Calculated properties

compound; symmetry; case; theory; Mn²⁺ emission energy (r2SCAN+U) [eV]
Ca2F7Rb3; #139; -; r2SCAN+U, scaled to measurement; 2.10
Ca2O12Si4Zr; #11; -; r2SCAN+U, scaled to measurement; 2.17
monocalcium aluminate (CaAl2O4); #33; -; r2SCAN+U, scaled to measurement; 2.21
CaNb4O11; #182; -; r2SCAN+U, scaled to measurement; 1.86
Ca2P2S6; #12; -; r2SCAN+U, scaled to measurement; 1.58
CaBi2S2F4; I4/mmm; -; r2SCAN+U, scaled to measurement; 2.32
CaF6Sn2; #2; -; r2SCAN+U, scaled to measurement; 2.29
BaSr2MgSi2O8; P-3m1; -; r2SCAN+U, scaled to measurement; 1.91
Ca3O7Sn2; #36; -; r2SCAN+U, scaled to measurement; 2.07
BaCaF7Ga; #13; -; r2SCAN+U, scaled to measurement; 2.37
MgO; Fm-3m; -; r2SCAN+U, scaled to measurement; 1.66
GeO6SrTe; #149; ion: Mn2+, site: Sr; r2SCAN+U, scaled to measurement; 2.63